Computed values

[rev-vdW-DF2] Ta(NH3)F3* → Ta(NH3)F2* + F* on the N-terminated ε-TaN(10-11) surface (remark: the barrier may be too low, as DFT didn't follow the whole path): Ta–F distance in the transition state, breaking bond = 2.72 Å, absolute value of the transition-state imaginary frequency, frozen slab = 54 cm⁻¹, net Bader charge of the adsorbate at the transition state = -0.36 e, E_ZPE(TS) − E_ZPE(IS) = -0.03 eV